We ran DFT-r2SCAN on an O atom (bonded to 4 In; 3.21 Å from the defect) at interstitial H (charge +1; as a hydroxyl; nearest metals Zn at 2.5 Å, In at 2.5 Å, In at 2.8 Å, In at 2.9 Å and Ga at 2.9 Å) in amorphous In-Ga-Zn-O (In:Ga:Zn = 3:1:2) (remark: not checked against measurements; a learned potential made the glass; without the cell's charged background, about 0.2 eV higher per unit of positive charge; with the core hole its sign may differ) and found that its initial-state O 1s binding-energy shift (relative to its element's mean in the defect-free film) is 0.33 eV and its initial-state O 1s binding-energy shift (relative to the same atom without the defect) is -0.06 eV.
When the reaction NiO(iPr-dad)* → NiO* + iPr-dad* on Ni(111) (iPr-dad: 1,4-diisopropyl-1,4-diazabutadiene) is calculated with rev-vdW-DF2 (remark: this method missed its lab check), the activation barrier from the adsorbed reactant is 1.13 eV.